At the MS-PBEl level, InSn₃Bi (space group P2₁/m, #11) (remark: doubtful: it includes the strain energy of another functional's geometry) shows a formation energy of 0.04 eV per atom.
At the PET-OMAD-S+D3(BJ) (machine-learned potential) level, Al2BP2As (space group I-4m2) shows a formation energy of -0.20 eV per atom.
According to DFT-LDA, AlIn3PAsSb2 (space group Amm2) (remark: doubtful: it includes the strain energy of another functional's geometry) has a formation energy of -0.14 eV per atom.
According to MS1, ordered Bi₃O₄I₀.₅Cl₀.₅ (space group I4/mmm, #139) (remark: doubtful: it includes the strain energy of another functional's geometry) has a formation energy of -1.14 eV per atom.
According to DFT-LDA, ordered Cs₀.₇₅Rb₀.₂₅BrF (space group Amm2, #38) (remark: doubtful: it includes the strain energy of another functional's geometry) has a formation energy of -2.05 eV per atom.
At the DFT-LDA level, CuInGa3 (space group P21/m) (remark: doubtful: it includes the strain energy of another functional's geometry) shows a formation energy of -0.01 eV per atom.
At the DFT (PBEsol) level, Ta4InSe4S4 (space group F-43m) shows a formation energy of -0.90 eV per atom.
At the DFT (PBEsol) level, CdGeO₃ (space group C2/c, #15) shows a formation energy of -1.49 eV per atom.